Q: What does MACE-MPA-0 (machine-learned potential) give for the orthorhombic MgCa(100) surface (space group Cmmm, No. 65) (5.9 Å slab)?
A: The surface energy is 0.57 J/m².

Task: estimate the PBE result for the rhombohedral ordered Hf0.5Zr0.5C(10-10) surface (space group R-3m, No. 166) (5.7 Å slab) (remark: doubtful: it includes the strain energy of another functional's geometry).
Answer: surface energy 3.80 J/m²

Task: estimate the PBE result for the hexagonal Hf3CN2(10-10) surface (space group P6_322, No. 182) (14.2 Å slab) (remark: doubtful: it includes the strain energy of another functional's geometry).
Answer: surface energy 3.18 J/m²

Task: estimate the PBEsol result for the (010) surface of Pt3S2Se4 (space group C2/m) (7.4 Å film).
Answer: surface energy 1.17 J/m²

Task: estimate the PBE result for the (11-20) surface of GaAlO3 (space group R-3) (4.9 Å film) (remark: doubtful: it includes the strain energy of another functional's geometry).
Answer: surface energy 1.66 J/m²

Task: estimate the EAM (force field) result for the rhombohedral ordered W0.75Mo0.25(0001) surface (space group R-3m, No. 166) (3.7 Å slab).
Answer: surface energy 2.88 J/m²

Q: What does revTPSS give for the rhombohedral ordered AlAs0.5Sb0.5(11-20) surface (space group R3m, No. 160) (18.7 Å slab) (remark: doubtful: it includes the strain energy of another functional's geometry)?
A: The surface energy is 0.56 J/m².

Task: estimate the PET-MAD-S 1.6+D3(BJ) (machine-learned potential) result for the tetragonal NbAs(110) surface (space group I4_1md, No. 109) (7.3 Å slab).
Answer: surface energy 2.39 J/m²

Task: estimate the PBEsol result for the orthorhombic SnHfO4(100) surface (space group Cmmm, No. 65) (13.4 Å slab) (remark: doubtful: it includes the strain energy of another functional's geometry).
Answer: surface energy 1.02 J/m²

Q: What does PBEsol give for the monoclinic NiKS2(001) surface (space group C2/c, No. 15) (10.2 Å slab) (remark: doubtful: it includes the strain energy of another functional's geometry)?
A: The surface energy is 0.50 J/m².

Task: estimate the PBEsol result for the orthorhombic ordered Cd0.8Zn0.2S0.4Se0.6(100) surface (space group Imm2, No. 44) (6.2 Å slab).
Answer: surface energy 0.41 J/m²

Q: What does PBE give for the (11-20) surface of MgCd2Te3 (space group P3m1) (4.7 Å film)?
A: The surface energy is 0.20 J/m².

Task: estimate the MACE-MPA-0 (machine-learned potential) result for the monoclinic Zn2MgS3(010) surface (space group Cc, No. 9) (5.7 Å slab).
Answer: surface energy 0.54 J/m²

Task: estimate the CHGNet 0.3.0 (machine-learned potential) result for the monoclinic Ga2S3(010) surface (space group Cc, No. 9) (12.8 Å slab).
Answer: surface energy 0.23 J/m²

Task: estimate the r²SCAN result for the trigonal AlGa2P2As(11-20) surface (space group P3m1, No. 156) (7.8 Å slab) (remark: doubtful: it includes the strain energy of another functional's geometry).
Answer: surface energy 0.86 J/m²

Task: estimate the RPBE result for the orthorhombic Pd2ZnMn(110) surface (space group Pmmm, No. 47) (9.0 Å slab) (remark: doubtful: it includes the strain energy of another functional's geometry).
Answer: surface energy 1.02 J/m²